Computed values

gaseous SiMe2(NMe2)2, name: bis(dimethylamino)dimethylsilane | PBE0-D3(BJ)//ωB97X-D3(BJ) (remark: not checked against measurements) | vertical ionization energy 7.57 eV | adiabatic ionization energy 7.01 eV
CH3C(C)N on Al/Ni-terminated NiAl(110) | rev-vdW-DF2 | net Bader charge on the adsorbate -2.14 e | work function change on adsorption (one adsorbate per 0.94 nm²) -0.47 eV | highest harmonic wavenumber of the adsorbate 3032 cm-1
dissociation step *O2 → 2 *O on the (100) facet of CoSi terminated by both Co and Si | harmonic transition-state theory on rev-vdW-DF2 (remark: this method missed its lab check on barriers; it probably has a faster way to split) | log10 of the forward rate constant in s⁻¹ (200 °C) 12.1 | log10 of the forward rate constant in s⁻¹ (300 °C) 12.3 | log10 of the forward rate constant in s⁻¹ (400 °C) 12.4 | log10 of the backward rate constant in s⁻¹ (300 °C, per site at unit coverages) -17.2 | log10 of the reaction probability per collision from the gas (300 °C) 0.0
amorphous InGaZnO4 cooled from the melt at 270 K/ps, Zn atom (bonded to 4 O at 1.87 to 2.09 Å), quenched sample no. 4, free of defects | LAK on r2SCAN geometries (remark: such values missed their lab check; a learned potential made the glass) | quadrupole coupling C_Q of ⁶⁷Zn 35.0 MHz
(101) surface of α-cristobalite SiO2 with 4.9 Q³ silanols per nm², reaction O-SiH2(NEt2)* + H → O-SiH2(NEtCHMe)* + H2 (hydrogen abstraction by a radical; following O-H* + SiH2(NEt2)2 → O-SiH2(NEt2)* + HNEt2; the grafted Si is bonded to one O of the surface), 1.63 nm² supercell | transition-state theory on HSE06-D3(BJ)//r2SCAN+rVV10 with a ωB97M-V cluster correction (remark: not checked against measurements) | log10 of the rate of crossing the barrier in s⁻¹ (from the gas at 1 Torr, per free site, 100 °C) 2.6 | log10 of the rate of crossing the barrier in s⁻¹ (from the gas at 1 Torr, per free site, 200 °C) 3.2 | log10 of the rate of crossing the barrier in s⁻¹ (from the gas at 1 Torr, per free site, 300 °C) 3.5 | log10 of the rate of crossing the barrier in s⁻¹ (from the gas at 1 Torr, per free site, 400 °C) 3.8
amorphous In-Ga-O with In:Ga = 3:1, Ga atom (neighbours O at 1.86, 1.89 and 1.89 Å; H at 1.53 Å; nearest metal In at 3.00 Å; 1.53 Å from the defect) at an O vacancy holding two H (charge 0; as two H on metals; the missing O was bonded to 1 In and 2 Ga; nearest metals Ga at 1.8 Å, In at 2.2 Å, Ga at 2.5 Å, Ga at 2.9 Å and Ga at 3.5 Å) | HSE06 on r2SCAN geometries (remark: such values missed their lab check; a learned potential made the glass) | quadrupole coupling C_Q of ⁷¹Ga -34.1 MHz | field-gradient asymmetry η 0.24
5-layer stack of WS2 in AbA BcB CbC BaB AcA stacking, stacking written from the bottom layer up, anion sites capitalized | LDA (remark: not checked against measurements) | valence band maximum relative to the vacuum above -5.395 eV | conduction band minimum relative to the vacuum above -4.478 eV
fragmentation of adsorbed CH3NH2 into CH3 and NH2 adspecies on Si-terminated TiSi2(111), Strukturbericht C54 | harmonic transition-state theory on RPBE//rev-vdW-DF2 | log10 of the forward rate constant in s⁻¹ (200 °C) -3.9 | log10 of the forward rate constant in s⁻¹ (300 °C) -0.8 | log10 of the forward rate constant in s⁻¹ (400 °C) 1.3 | log10 of the backward rate constant in s⁻¹ (300 °C, per site at unit coverages) -7.1 | log10 of the reaction probability per collision from the gas (300 °C) -16.5